First-principles data

formula; case; theory; remark; energy of the transition state with respect to the neutral site plus free H2O [eV]
O vacancy near the SiO2/Al0.25Ga0.75N interface, polar faces of Al0.25Ga0.75N; 3.0 Å into the amorphous SiO2 from interface 1, the metal face, (0001), of Al0.25Ga0.75N against SiO2, total charge 0, reaction: Si-Si + H2O → Si-OH + H-Si; HISS; "one path at one site in one model; may include a change elsewhere in the stack; more than one step, with one saddle converged; not checked against measurements"; 2.29